Simulation summary

Compound & Space group & System & Theory & Remark & Formation energy [eV/atom] & measured \\
\hline
ZnHg2SSe2 & Cmc21 & - & DFT-PBEsol & - & -0.36 & - \\
MgAsP & I212121 & 1 + 1 superlattice & DFT (LDA) & doubtful: it includes the strain energy of another functional's geometry & -0.33 & - \\
ordered Ti0.75Hf0.25 & P63/mmc & - & DFT-r2SCAN & - & 0.02 & - \\
antiperovskite Sr3SnO & - & - & r2SCAN+rVV10 & - & -1.75 & - \\
NaCuMnTeSe & P3m1 & 2 + 2 superlattice & vdW-DF-C09 & doubtful: it includes the strain energy of another functional's geometry & -0.28 & - \\
ordered Zr0.5Ti0.5Ni2 & Cmmm & - & MACE-MPA-0 (machine-learned potential) & - & -0.37 & - \\
La2Co2Si3Ge3 & Pmn21 & superlattice, 2/2 stacking & DFT-PBEsol & - & -0.72 & - \\
SiS2 & - & sheet & r2SCAN+D4 & - & -0.66 & - \\
ZnSiPSb & Cc & - & DFT-r2SCAN & - & -0.17 & - \\
ordered Hf0.5Ti0.5Nb2 & C2/m & superlattice, 2/2 stacking & DFT-r2SCAN & - & 0.06 & - \\
1T-niobium disulfide & P-3m1 & - & DFT-r2SCAN & doubtful: it includes the strain energy of another functional's geometry & -1.19 & NbS2 (phase not stated): formation enthalpy -356 kJ/mol (298.15 K) \\
W2IrPt & Pmm2 & superlattice, 1/1 stacking & DFT-PBEsol & - & -0.31 & - \\